crystal	case	theory	remark	ΔE‡ (from the adsorbed state) [eV]	apparent barrier (transition state vs. separated reactants) [eV]
SiOCH, modeled as methylated amorphous SiO₂ with 2.8 Si-CH₃ and 1.4 OH per nm²	reaction O-H* + SiMe2(tBu)(NMe2) → O-SiMe2(tBu)* + HNMe2 (SiMe2(tBu)(NMe2) = (tert-butyl)(dimethylamino)dimethylsilane), slab cell with a surface area of 1.45 nm²	HSE06-D3(BJ)//r2SCAN+rVV10	r2SCAN+rVV10 missed its lab check on barriers; one patch of a glass that a learned potential made; the slab may have a lower form	0.65	-0.26